r²SCAN with the coupling to phonons predicts that MoTc2Ga [Fm-3m] (spin-orbit: if heavy) has a Sommerfeld coefficient γ in r2SCAN, with any correction for spin-orbit coupling of 9.28 mJ/(mol K²).
r2SCAN gives Lu4ScRu3 [P4/mmm] a shear modulus of 44 GPa and a Young's modulus of 113 GPa.
r2SCAN predicts that Ca4HoAl15 [R-3m] has a bulk modulus of 66 GPa.
r²SCAN+rVV10 predicts that Sb2Se5 [P2_1] has a formation energy of -0.15 eV per atom.